At the MACE-MPA-0 (machine-learned potential) level, ordered Hf0.25Zr0.75O2 (C2/c) shows an energy of formation of -3.54 eV/atom. According to DFT (PBE), Pt (Fm-3m) has a density of states within about 0.2 eV of the Fermi level of 1.867 states/eV per atom, a mean Fermi velocity of 4.136 10⁵ m/s, a shear modulus (Hill average) of 60.45 GPa, a Young's modulus (Hill average) of 167.9 GPa, an elastic constant C11 of 313.8 GPa and an elastic constant C12 of 221.1 GPa. Experiment gives it a shear modulus of 62 GPa, a Young's modulus of 165 GPa (fcc, 298 K, annealed), a C11 of 346.7 GPa (cubic, single crystal) and a C12 of 251 GPa (fcc). At the DFT (LDA) level, NbZr3Si4 (Pmmm) (constrained to the NbTi3Si4 lattice) shows a density of states within about 0.2 eV of the Fermi level of 0.483 states/eV per atom. According to DFT (LDA), ordered MoS0.5Se1.5 (P3m1) (remark: doubtful) has a mean electron mass of 0.60 m_e.